Calculated properties

W2Os [P42/mnm] was studied in r2SCAN meta-GGA, where its K_0 equals 352 GPa.